Calculated properties

precursor complex in the gas-phase ligand metathesis of RhCl3 with SiH(CH3)3 giving RhHCl2 and SiCl(CH3)3, S = 0 / ωB97X-D3(BJ) / Rh···Si separation in the additional bonding contact between the reactants 2.36 Å / Mayer bond index of the additional Rh–Si bond joining the two reactants 0.69 / Rh···C separation in the additional bonding contact between the reactants 2.47 Å / Mayer bond index of the additional Rh–C bond joining the two reactants 0.23 / Rh···H separation in the additional bonding contact between the reactants 2.08 Å / Mayer bond index of the additional Rh–H bond joining the two reactants 0.14